Relaxed structures from a DFT study of these cases:
- an O vacancy with added 2 F near the interface of Si4O5N2 on Si(001)
- an O vacancy near the interface of Si4O5N2 on Si(001)

They can include metastable forms and reference structures, such as a clean host or a free molecule. Learned potentials proposed many of the starting structures, and made any amorphous part.

A periodic cell (F2H6N22O53Si154, charge +2), relaxed in HSE06:
237
Lattice="11.5491 0 0 0 11.5491 0 -0.5436 -0.5228 28.8671" pbc="T T T"
O 11.145 7.375 0.236
O 3.299 11.277 0.329
O 0.384 11.375 0.255
Si 10.303 11.476 0.502
Si 9.328 3.856 0.573
Si 4.946 11.249 0.587
Si 2.169 3.522 0.654
Si 5.17 3.254 0.862
F 6.248 5.852 0.865
Si 1.311 7.493 0.917
Si 9.559 7.536 1.139
Si 1.825 11.323 1.086
O 5.892 8.011 1.377
Si 9.575 1.808 1.837
Si 1.727 5.465 2.022
Si 9.582 9.665 2.033
Si 5.486 1.41 2.131
Si 5.579 9.502 2.063
Si 1.837 1.783 2.225
Si 9.415 5.509 2.248
Si 5.64 5.055 2.292
Si 1.683 9.36 2.297
Si 7.592 1.67 3.269
Si 11.367 1.838 3.43
Si 3.652 5.601 3.43
Si 7.567 9.568 3.365
Si 11.406 5.513 3.504
Si 3.699 9.364 3.514
Si 3.699 1.665 3.611
Si 7.522 5.497 3.618
Si 11.328 9.475 3.604
Si 7.574 3.521 4.841
Si 3.727 3.664 4.846
Si 11.356 7.479 4.847
Si 7.519 7.574 4.759
Si 7.571 11.408 4.799
Si 11.366 11.455 4.836
Si 11.391 3.649 4.909
Si 3.698 7.47 4.871
Si 3.65 11.286 4.896
Si 5.644 3.635 6.208
Si 1.794 3.657 6.224
Si 1.744 7.499 6.198
Si 5.637 7.516 6.194
Si 9.422 7.496 6.184
Si 1.726 11.369 6.212
Si 5.626 11.35 6.165
Si 9.461 11.394 6.202
Si 9.464 3.616 6.251
Si 1.724 9.441 7.538
Si 9.454 9.446 7.536
Si 1.778 1.727 7.574
Si 5.604 1.702 7.553
Si 9.467 1.712 7.619
Si 1.763 5.59 7.582
Si 5.65 5.584 7.555
Si 9.43 5.582 7.57
Si 5.616 9.446 7.551
Si -0.137 1.717 8.945
Si 3.694 1.714 8.924
Si 7.515 1.71 8.931
Si 3.707 5.601 8.925
Si 11.373 5.593 8.934
Si 3.656 9.464 8.878
Si 7.536 9.458 8.914
Si 11.375 9.454 8.912
Si 7.533 5.595 8.957
Si -0.156 3.645 10.28
Si 3.694 3.643 10.26
Si 7.514 3.638 10.265
Si -0.16 7.554 10.274
Si 3.668 7.567 10.259
Si 7.532 7.552 10.283
Si 3.667 11.349 10.292
Si -0.149 11.35 10.323
Si 7.519 11.356 10.324
Si 1.779 3.629 11.634
Si 9.444 3.607 11.594
Si 5.602 3.657 11.63
Si 5.587 7.638 11.614
Si 9.469 7.583 11.622
Si 1.778 -0.2 11.701
Si 5.569 -0.187 11.671
Si 9.463 -0.177 11.673
Si 1.756 7.535 11.659
Si 9.486 5.583 12.821
Si 5.539 5.669 12.842
Si 5.566 1.737 13.019
Si 9.447 1.738 13.048
Si 1.76 5.562 12.959
Si 1.753 1.734 13.063
Si 1.812 9.435 13.088
Si 5.619 9.499 13.117
Si 9.452 9.473 13.068
Si 7.522 5.754 14.025
Si -0.214 5.423 14.239
Si 3.698 5.653 14.304
Si -0.183 1.698 14.435
Si 7.485 1.71 14.378
Si 3.679 1.797 14.439
Si -0.151 9.404 14.396
Si 3.718 9.44 14.533
Si 7.561 9.61 14.513
Si 7.333 3.848 15.28
Si -0.128 7.348 15.525
Si 7.531 7.524 15.575
Si 3.612 3.794 15.744
Si -0.184 -0.246 15.8
Si 3.736 -0.114 15.817
Si -0.269 3.607 15.826
Si 3.738 7.452 15.865
Si 7.617 -0.024 16.054
Si 9.064 3.855 16.752
Si 5.624 4.437 16.789
Si 9.48 7.067 16.771
Si 5.783 6.786 16.942
Si 1.689 6.866 16.919
Si 1.745 0.19 17.011
H 1.728 1.69 16.994
Si 1.697 4.369 17.048
Si 5.573 -0.044 17.32
N 9.283 5.42 17.428
Si 9.677 -0.04 17.461
O 8.293 2.75 17.768
O 1.389 7.817 18.233
O 5.349 10.12 18.228
O 6.035 3.946 18.334
N 5.644 1.344 18.431
N 9.741 7.639 18.408
O 10.241 1.12 18.511
O 1.951 3.731 18.546
O 6.28 6.981 18.502
O 9.461 10.241 18.45
Si 6.895 2.596 18.599
Si 9.679 6.02 18.957
Si 1.837 -0.036 19.346
Si 9.373 8.95 19.412
O 11.099 5.462 19.496
N 3.548 -0.089 19.624
O 3.405 8.68 19.586
Si 4.412 9.954 19.566
Si 1.799 8.379 19.682
Si 4.529 1.334 19.786
N 1.034 1.502 19.94
Si 7.122 7.088 19.88
Si 10.858 1.333 20.012
Si 1.904 3.057 20.018
N 7.789 8.686 20.022
N 1.175 10.001 20.03
O 7.399 2.322 20.105
N 8.467 5.957 20.144
N 3.469 2.546 20.553
O 1.334 7.122 20.695
O 7.539 -0.289 20.846
Si 0.434 5.72 20.83
O 10.364 9.043 20.751
O 5.395 9.719 20.83
O 10.591 0.008 20.888
O 10.133 2.504 20.882
H 6.141 6.87 20.948
O 1.31 4.312 20.977
Si 6.997 9.758 21.073
Si -0.111 10.215 21.147
Si 7.029 1.205 21.237
N 5.35 1.192 21.345
Si 9.003 5.66 21.732
H 2.889 0.566 22.1
Si 3.862 1.66 22.053
N 10.733 5.891 22.062
Si 9.239 2.684 22.238
O 8.63 4.174 22.232
O 7.979 1.68 22.459
O 8.114 6.682 22.634
O 7.292 9.268 22.614
O 0.538 10.425 22.642
Si 7.224 7.823 23.318
O 5.647 7.396 23.395
O 3.921 2.129 23.625
O 10.156 2.479 23.55
H 1.274 4.82 23.715
Si 10.932 6.19 23.737
O 10.746 7.769 24.119
Si 0.997 10.953 24.119
N 0.843 5.504 24.322
O 3.221 8.117 24.312
O 2.49 0.018 24.372
O 0.034 0.591 24.624
O 9.647 5.575 24.569
Si 4.708 7.6 24.68
H 7.222 4.239 24.834
Si 3.575 1.119 24.881
Si 10.487 1.721 24.921
N 7.812 7.809 24.955
N 0.857 9.53 25.073
Si 10.897 8.819 25.34
O 4.916 0.342 25.364
N 7.116 5.079 25.387
Si 8.403 6.206 25.375
O 4.609 6.174 25.511
Si 2.175 8.56 25.493
O 9.769 9.958 25.48
O 9.224 0.995 25.634
N 5.378 8.749 25.766
O 11.001 2.852 25.953
Si 1.364 5.606 25.952
Si 7.048 8.952 26.011
N 7.271 10.657 26.01
O 3.101 2.028 26.143
O 1.802 7.144 26.204
Si 8.901 -0.454 26.259
Si 5.69 5.25 26.262
O 2.48 4.525 26.398
O 2.927 9.512 26.547
Si 5.919 0.026 26.605
O 10.903 7.992 26.75
N 5.09 3.815 26.917
N 0.016 5.303 27.012
N 8.882 6.289 27.04
Si 3.389 3.35 27.05
Si 4.411 9.263 27.074
O 6.464 1.41 27.246
Si -0.39 3.646 27.332
Si 10.521 6.576 27.404
O 7.433 8.523 27.56
O 6.162 6.297 27.687
N 5.07 10.656 27.826
O 9.181 -0.483 27.859
Si 6.079 2.805 27.981
Si 7.744 7.018 28.052
O 4.272 8.05 28.111
O 0.729 2.854 28.171
O 9.903 3.661 28.32
O 7.446 3.479 28.506
H 1.449 7.164 28.496
N 3.183 3.017 28.764
F 3.641 5.836 28.793
Si 4.91 6.786 28.861

A periodic cell (F2H6N22O53Si154, charge +1, net moment 1 μB), relaxed in HSE06:
237
Lattice="11.5491 0 0 0 11.5491 0 -0.5436 -0.5228 28.8671" pbc="T T T"
O 11.119 7.363 0.229
Si 4.848 7.53 0.349
O 0.393 11.374 0.273
O 3.315 11.259 0.375
Si 10.309 11.463 0.511
Si 2.198 3.527 0.627
Si 9.345 3.858 0.575
Si 4.967 11.285 0.616
Si 5.22 3.444 0.83
Si 1.272 7.489 0.945
Si 9.524 7.501 1.089
Si 1.829 11.323 1.114
F 3.592 7.561 1.335
O 6.045 8.04 1.294
Si 9.579 1.807 1.836
Si 1.675 5.435 2.041
Si 9.588 9.629 2.017
Si 5.488 1.545 2.093
Si 5.668 9.518 2.103
Si 1.851 1.799 2.22
Si 9.388 5.513 2.25
Si 5.535 5.226 2.304
Si 1.663 9.371 2.335
Si 7.582 1.703 3.261
Si 11.371 1.842 3.426
Si 7.621 9.577 3.402
Si 3.572 5.526 3.513
Si 11.364 5.489 3.517
Si 3.715 9.359 3.519
Si 3.709 1.681 3.61
Si 7.464 5.549 3.555
Si 11.307 9.477 3.619
Si 11.354 -0.087 4.838
Si 7.534 3.572 4.804
Si 11.343 7.47 4.85
Si 7.517 7.577 4.771
Si 7.567 11.441 4.8
Si 3.665 3.633 4.912
Si 11.361 3.637 4.929
Si 3.671 7.456 4.877
Si 3.663 11.288 4.885
Si 5.623 3.642 6.208
Si 9.418 3.627 6.241
Si 1.727 7.499 6.209
Si 5.619 7.518 6.192
Si 9.415 7.497 6.194
Si 1.726 11.37 6.201
Si 5.625 11.361 6.17
Si 9.451 11.415 6.208
Si 1.745 3.632 6.27
Si 1.711 9.447 7.538
Si 5.606 9.449 7.549
Si 9.443 9.456 7.534
Si 1.748 1.705 7.6
Si 5.597 1.712 7.558
Si 9.442 1.728 7.624
Si 1.743 5.588 7.593
Si 5.637 5.588 7.558
Si 9.418 5.583 7.576
Si 3.682 1.715 8.927
Si 7.499 1.713 8.943
Si 3.694 5.603 8.928
Si 11.357 5.595 8.945
Si 3.646 9.469 8.877
Si 7.525 9.461 8.914
Si 11.363 9.463 8.913
Si -0.165 1.713 8.96
Si 7.52 5.598 8.96
Si -0.166 3.646 10.287
Si 3.683 3.645 10.263
Si 7.504 3.643 10.273
Si -0.172 7.56 10.276
Si 3.658 7.571 10.259
Si 7.523 7.555 10.284
Si -0.17 11.35 10.335
Si 3.658 11.35 10.295
Si 7.507 11.356 10.33
Si 1.771 3.631 11.639
Si 9.434 3.609 11.601
Si 5.591 3.659 11.634
Si 5.577 7.641 11.614
Si 9.459 7.587 11.626
Si 1.767 -0.196 11.703
Si 5.558 -0.187 11.677
Si 9.447 -0.179 11.685
Si 1.747 7.539 11.659
Si 9.479 5.587 12.825
Si 5.531 5.673 12.843
Si 5.559 1.738 13.023
Si 1.754 5.566 12.961
Si 1.746 1.736 13.067
Si 9.438 1.74 13.053
Si 1.804 9.438 13.09
Si 5.611 9.499 13.122
Si 9.442 9.472 13.077
Si 7.513 5.758 14.027
Si -0.22 5.426 14.241
Si 3.693 5.656 14.306
Si -0.19 1.699 14.439
Si 7.478 1.713 14.382
Si 3.673 1.797 14.443
Si -0.157 9.405 14.4
Si 3.71 9.44 14.536
Si 7.552 9.609 14.52
Si 7.328 3.852 15.282
Si -0.131 7.349 15.528
Si 7.526 7.525 15.58
Si 3.609 3.796 15.745
Si -0.187 -0.245 15.804
Si 3.733 -0.115 15.821
Si -0.272 3.61 15.827
Si 3.737 7.452 15.87
Si 7.614 -0.024 16.056
Si 9.062 3.859 16.75
Si 5.62 4.438 16.793
Si 9.478 7.069 16.775
Si 1.686 6.869 16.922
Si 1.743 0.188 17.015
H 1.725 1.688 16.996
Si 5.783 6.786 16.952
Si 1.696 4.368 17.051
Si 5.572 -0.045 17.321
N 9.282 5.422 17.43
Si 9.676 -0.038 17.466
O 8.291 2.75 17.763
O 1.391 7.829 18.23
O 5.355 10.118 18.23
O 6.034 3.944 18.337
N 5.643 1.344 18.427
N 9.744 7.64 18.41
O 10.242 1.126 18.509
O 1.959 3.722 18.543
O 6.287 6.976 18.509
O 9.46 10.241 18.452
Si 6.895 2.594 18.597
Si 9.685 6.02 18.958
Si 1.841 -0.039 19.351
Si 9.375 8.949 19.416
O 11.112 5.465 19.482
N 3.553 -0.091 19.621
O 3.411 8.68 19.584
Si 4.42 9.953 19.57
Si 1.806 8.381 19.683
Si 4.532 1.333 19.786
N 1.038 1.5 19.941
Si 7.131 7.082 19.89
Si 10.86 1.335 20.013
Si 1.912 3.053 20.02
N 7.792 8.682 20.025
N 1.18 10.001 20.035
O 7.405 2.315 20.097
N 8.478 5.952 20.147
N 3.475 2.542 20.555
O 1.348 7.119 20.686
O 7.546 -0.294 20.844
Si 0.442 5.72 20.823
O 10.37 9.042 20.75
O 5.404 9.717 20.833
O 10.587 0.004 20.873
O 10.139 2.504 20.886
O 1.319 4.312 20.969
H 6.144 6.86 20.951
Si 7.006 9.753 21.086
Si 7.037 1.201 21.235
Si -0.109 10.219 21.151
N 5.358 1.188 21.337
Si 9.017 5.666 21.742
N 10.751 5.895 22.05
H 2.898 0.558 22.09
Si 3.873 1.65 22.058
Si 9.248 2.684 22.249
O 8.644 4.176 22.234
O 7.982 1.683 22.454
O 8.124 6.697 22.619
O 7.314 9.271 22.621
O 0.535 10.452 22.637
Si 7.247 7.829 23.345
O 5.669 7.417 23.407
O 3.949 2.105 23.627
O 10.164 2.456 23.553
H 1.333 4.866 23.701
Si 10.959 6.197 23.729
O 10.755 7.774 24.098
Si 1.002 10.957 24.126
N 0.877 5.529 24.312
O 3.254 8.082 24.31
O 2.499 0.016 24.352
H 7.134 4.385 24.517
O 9.678 5.567 24.531
O 0.043 0.592 24.65
Si 4.733 7.545 24.712
Si 3.59 1.102 24.891
Si 10.475 1.709 24.94
N 7.837 7.793 24.968
N 0.868 9.516 25.044
N 7.164 5.018 25.303
Si 10.909 8.809 25.334
O 4.928 0.327 25.389
Si 8.427 6.159 25.369
O 4.661 6.104 25.48
Si 2.199 8.56 25.466
O 9.787 9.951 25.479
O 9.21 0.964 25.626
N 5.377 8.684 25.835
Si 1.401 5.613 25.947
O 10.959 2.849 25.972
N 7.272 10.609 26.04
O 3.084 2.009 26.134
Si 7.055 8.892 26.065
O 1.843 7.154 26.212
Si 5.781 5.224 26.273
Si 8.9 11.065 26.266
O 2.512 4.516 26.355
O 2.941 9.583 26.46
Si 5.932 -0.003 26.632
O 10.941 7.985 26.74
N 5.138 3.735 26.82
Si 3.434 3.346 27.008
N 0.057 5.301 27.006
N 8.934 6.253 27.012
Si 4.379 9.275 27.08
O 6.482 1.358 27.306
Si -0.366 3.651 27.34
Si 10.542 6.568 27.395
O 6.337 6.108 27.58
O 7.46 8.454 27.59
N 5.068 10.637 27.848
O 9.201 -0.496 27.863
Si 6.114 2.81 27.942
Si 7.706 6.899 28.013
O 0.764 2.834 28.142
O 4.036 8.123 28.146
O 9.973 3.69 28.386
O 7.504 3.452 28.457
F 4.035 5.635 28.514
H 1.349 7.16 28.495
N 3.21 3.053 28.734

A periodic cell (F2H6N22O53Si154), relaxed in HSE06:
237
Lattice="11.5491 0 0 0 11.5491 0 -0.5436 -0.5228 28.8671" pbc="T T T"
O 10.85 7.242 0.15
O 0.378 11.353 0.332
O 3.289 11.305 0.353
Si 4.212 7.657 0.462
Si 10.285 11.412 0.525
Si 2.217 3.606 0.648
Si 9.308 3.834 0.581
Si 4.938 11.262 0.615
Si 5.229 3.383 0.821
Si 9.419 7.424 0.996
Si 2.005 7.709 0.991
F 6.583 6.123 1.09
Si 1.831 11.382 1.144
O 5.167 7.971 1.738
Si 9.562 1.78 1.835
Si 1.819 5.585 2
Si 9.535 9.549 1.968
Si 5.495 1.506 2.101
Si 1.846 1.869 2.227
Si 5.783 5.224 2.192
Si 5.452 9.54 2.218
Si 9.398 5.497 2.261
Si 1.766 9.484 2.446
Si 7.59 1.662 3.279
Si 7.557 9.515 3.342
Si 11.363 1.861 3.42
Si 3.756 5.645 3.409
Si 11.442 5.554 3.43
Si 3.717 1.743 3.611
Si 11.291 9.464 3.558
Si 7.561 5.441 3.683
Si 3.683 9.566 3.749
Si 3.758 3.735 4.847
Si 7.532 7.547 4.772
Si 11.369 7.487 4.825
Si 7.551 11.378 4.778
Si 11.347 11.456 4.803
Si 7.587 3.483 4.886
Si 11.413 3.698 4.87
Si 3.721 7.516 4.879
Si 3.649 -0.085 5.038
Si 5.655 3.646 6.235
Si 9.498 3.631 6.249
Si 1.806 3.693 6.206
Si 1.755 7.523 6.188
Si 5.65 7.534 6.21
Si 9.443 7.509 6.179
Si 1.675 11.431 6.245
Si 5.656 11.403 6.219
Si 9.45 11.407 6.184
Si 1.729 9.47 7.53
Si 9.466 9.462 7.528
Si 5.629 1.739 7.603
Si 9.483 1.726 7.614
Si 1.755 1.782 7.593
Si 1.766 5.617 7.577
Si 5.662 5.603 7.568
Si 9.441 5.598 7.569
Si 5.627 9.468 7.562
Si 3.689 1.73 8.929
Si -0.169 5.613 8.936
Si 3.71 5.618 8.924
Si -0.165 9.476 8.909
Si 3.659 9.484 8.877
Si 7.551 9.48 8.915
Si -0.143 1.746 8.967
Si 7.545 1.745 8.953
Si 7.547 5.615 8.963
Si -0.139 -0.181 10.327
Si 3.669 -0.185 10.294
Si 7.535 -0.172 10.328
Si -0.16 3.673 10.293
Si 3.695 3.66 10.262
Si 7.531 3.668 10.283
Si -0.154 7.575 10.273
Si 3.67 7.585 10.257
Si 7.543 7.574 10.285
Si 1.782 3.644 11.637
Si 9.451 3.633 11.615
Si 5.606 3.673 11.631
Si 9.478 7.602 11.626
Si 5.593 7.654 11.61
Si 1.784 -0.187 11.707
Si 5.577 -0.171 11.667
Si 9.475 -0.161 11.68
Si 1.76 7.551 11.659
Si 9.494 5.608 12.833
Si 5.543 5.686 12.841
Si 5.571 1.75 13.018
Si 1.764 5.577 12.959
Si 1.757 1.748 13.064
Si 9.454 1.754 13.054
Si 1.816 9.448 13.091
Si 5.624 9.515 13.115
Si 9.46 9.49 13.073
Si 7.524 5.77 14.026
Si -0.205 5.436 14.245
Si 3.703 5.666 14.303
Si -0.176 1.709 14.44
Si 7.489 1.72 14.377
Si 3.683 1.808 14.438
Si -0.145 9.416 14.402
Si 3.723 9.451 14.533
Si 7.565 9.624 14.513
Si 7.336 3.859 15.274
Si -0.121 7.358 15.528
Si 7.536 7.539 15.573
Si 3.616 3.806 15.741
Si -0.182 -0.234 15.806
Si 3.735 -0.103 15.816
Si -0.263 3.616 15.83
Si 3.744 7.462 15.866
Si 7.62 -0.013 16.056
Si 9.066 3.861 16.745
Si 5.628 4.445 16.783
Si 9.485 7.074 16.767
Si 5.79 6.794 16.936
Si 1.694 6.874 16.921
Si 1.747 0.191 17.018
H 1.732 1.691 17.006
Si 1.705 4.372 17.055
Si 5.572 -0.034 17.315
N 9.287 5.426 17.415
Si 9.68 -0.032 17.47
O 8.291 2.757 17.763
O 1.393 7.835 18.225
O 5.351 10.122 18.212
O 6.036 3.952 18.329
N 5.64 1.351 18.427
N 9.754 7.638 18.401
O 9.471 10.237 18.443
O 10.235 1.123 18.528
O 1.971 3.716 18.543
O 6.292 6.981 18.491
Si 6.894 2.601 18.596
Si 9.688 6.017 18.948
Si 1.838 -0.042 19.354
Si 9.38 8.945 19.408
O 11.116 5.459 19.465
N 3.552 -0.091 19.611
O 3.412 8.679 19.572
Si 4.419 9.954 19.555
Si 1.807 8.379 19.682
Si 4.53 1.332 19.789
N 1.035 1.496 19.943
Si 7.133 7.08 19.876
Si 10.86 1.326 20.032
Si 1.91 3.049 20.023
N 7.793 8.683 20.004
N 1.183 9.997 20.038
O 7.397 2.324 20.098
N 8.475 5.944 20.126
N 3.469 2.532 20.564
O 1.347 7.113 20.676
O 10.372 9.032 20.74
O 7.545 -0.287 20.814
Si 0.432 5.717 20.816
O 5.406 9.721 20.81
O 10.599 -0.008 20.891
O 10.141 2.49 20.907
H 6.13 6.859 20.92
O 1.313 4.31 20.962
Si 7.009 9.757 21.065
Si 7.035 1.2 21.23
Si -0.105 10.199 21.164
N 5.356 1.181 21.338
Si 9.001 5.663 21.732
N 10.737 5.892 22.03
H 2.902 0.521 22.081
Si 3.865 1.625 22.066
O 8.627 4.168 22.212
Si 9.241 2.681 22.267
O 7.975 1.674 22.452
O 8.07 6.7 22.56
O 7.309 9.279 22.594
O 0.535 10.395 22.651
O 5.611 7.461 23.345
Si 7.201 7.83 23.309
O 3.918 2.074 23.632
O 10.137 2.458 23.581
H 1.325 4.883 23.709
Si 10.931 6.193 23.72
O 10.737 7.776 24.057
Si 0.978 10.911 24.15
H 7.052 4.389 24.325
N 0.837 5.519 24.323
O 3.189 8.097 24.314
O 2.475 -0.022 24.365
O 9.621 5.559 24.455
O 0.012 0.559 24.618
Si 4.678 7.545 24.665
Si 3.557 1.074 24.905
N 7.791 7.77 24.916
Si 10.459 1.68 24.955
N 7.078 4.979 25.142
N 0.834 9.491 25.094
O 4.578 6.059 25.341
Si 8.35 6.111 25.301
Si 10.864 8.767 25.337
O 4.897 0.303 25.389
Si 2.162 8.526 25.514
O 9.754 9.925 25.462
O 9.191 0.934 25.631
N 5.34 8.671 25.79
O 10.981 2.786 25.999
Si 1.338 5.587 25.974
Si 7.022 8.859 26.032
N 7.248 10.582 26.033
O 3.035 1.986 26.133
Si 5.706 5.182 26.139
O 1.816 7.114 26.246
Si 8.876 11.031 26.271
O 2.46 4.492 26.377
Si 5.912 -0.026 26.629
O 2.916 9.49 26.555
O 10.852 7.904 26.701
N 5.092 3.711 26.781
N 8.828 6.169 26.927
Si 3.399 3.325 27.011
N -0.014 5.271 27.001
Si 4.396 9.222 27.099
O 6.472 1.349 27.265
Si -0.389 3.627 27.357
O 6.249 6.086 27.379
Si 10.416 6.506 27.41
O 7.418 8.401 27.544
N 5.055 10.621 27.85
Si 6.09 2.799 27.906
Si 7.589 6.814 27.934
O 9.203 11.016 27.863
O 0.763 2.87 28.185
O 4.269 8.07 28.191
O 9.932 3.598 28.375
O 7.473 3.431 28.452
H 0.892 7.506 28.546
N 3.214 3.021 28.737
F 3.855 5.648 28.789
